First-principles data

When LaSi2NbO8 (space group I-4m2) is calculated with PBEsol, the incompressibility is 186 GPa.
When Ti3Co2NiGeSi2 (space group Pm) is calculated with MACE-MPA-0 (machine-learned potential), the incompressibility is 181 GPa.